optB86b-vdW predicts that MgCuZnCdSe₄ [I-4] (at 2 GPa) has a density of states within about 0.2 eV of the Fermi energy of 0.636 states/eV per atom.